Calculated properties

crystal & symmetry & system & theory & remark & isotropic ¹⁷O hyperfine coupling a [MHz] & axial ¹⁷O hyperfine coupling b (A∥ = a + 2b) [MHz] \\
\hline
IGZO (InGaZnO$_{4}$) & P2/m, monoclinic & antisite Zn on the Ga sublattice (Zn$_\text{Ga}$), Ga and Zn ordered in rows, charge 0, spin 1/2, about Cs symmetry, nucleus: O with 1 Ga at 1.94 Å and 2 Zn at 2.07 Å, with the most spin & r2SCAN on HSE06 geometries & in a test radical the isotropic part was over 25% off the all-electron value & -71.6 & -85.1 \\